DFT results

compound & space group & theory & result \\
\hline
SrAg$_{2}$SiSeS$_{3}$ & P1 & DFT (r2SCAN) & nearest-neighbour bond length d(Si–S) 2.13 Å; nearest-neighbour bond length d(Si–Se) 2.29 Å; nearest-neighbour bond length d(Ag–S) 2.48 Å; nearest-neighbour bond length d(Sr–S) 3.15 Å \\
Sr$_{2}$LaCoMnO$_{7}$ & Cm & r2SCAN+U & volume magnetization μ$_{0M}$ 0.39 T; spin polarisation at the Fermi level 100 % \\
HfTi$_{5}$Ru$_{6}$ & Immm & DFT (r2SCAN) & 5d-projected electron count per Hf site in the occupied bands 3.0; Hf 5d-band center vs. E$_{F}$ (occupied states) -3.24 eV; 3d-projected electron count per Ti site in the occupied bands 2.7; Ti 3d-band center vs. E$_{F}$ (occupied states) -2.75 eV; 4d-projected electron count per Ru site in the occupied bands 7.4; Ru 4d-band center vs. E$_{F}$ (occupied states) -3.04 eV \\
CaCu5-type LaCu5 & P6/mmm & DFT (r2SCAN) & worst-axis ρ$_{0λ}$ 14.4 ×10⁻¹⁶ Ω m² \\
Ta$_{4}$Rh$_{5}$Ir$_{4}$ & I4/m & DFT (r2SCAN) & 450 nm reflectance 58 %; 550 nm reflectance 58 %; 633 nm reflectance 57 %; 650 nm reflectance 58 % \\
V$_{2}$Pd$_{8}$Ge & Immm & DFT (r2SCAN) & 3d-projected electron count per V site in the occupied bands 3.7; V 3d-band center vs. E$_{F}$ (occupied states) -1.99 eV; 4d-projected electron count per Pd site in the occupied bands 9.3; Pd 4d-band center vs. E$_{F}$ (occupied states) -3.27 eV; 4s-projected electron count per Ge site in the occupied bands 1.4; Ge 4s-band center vs. E$_{F}$ (occupied states) -9.72 eV \\
LaYAgGa & F$\bar{4}$3m & DFT (r2SCAN) & interband contribution to ε$_{2}$ at 3 eV 11; interband contribution to ε$_{2}$ at 5 eV 5.6 \\
hydroxylborite (Mg$_{3}$(BO$_{3}$)(OH)$_{3}$) & - & DFT (r2SCAN) & bulk modulus B 114 GPa \\